{"formula": "Al4Ag3AuSr2", "sg": "C222", "case": "Si-for-Al substitution (site 2 of 3), site fraction 1/12", "xc": "HSE06 hybrid DFT", "density of states within about 0.4 eV of the Fermi level [states/eV per atom]": 0.375}
{"formula": "Ru5Cr", "sg": "Cm", "case": "neutral Cr-on-Ru antisite (site 1 of 5), 36-atom simulation cell", "xc": "r2SCAN meta-GGA", "density of states within about 0.4 eV of the Fermi level [states/eV per atom]": 0.905}
{"formula": "VTa2NbC4", "sg": "R-3m", "case": "W substituting for Nb, 1 in 4", "xc": "HSE06 hybrid DFT", "density of states within about 0.4 eV of the Fermi level [states/eV per atom]": 0.295}
{"formula": "Ag2Zr", "sg": "I4/mmm", "xc": "HSEsol", "density of states within about 0.4 eV of the Fermi level [states/eV per atom]": 0.362}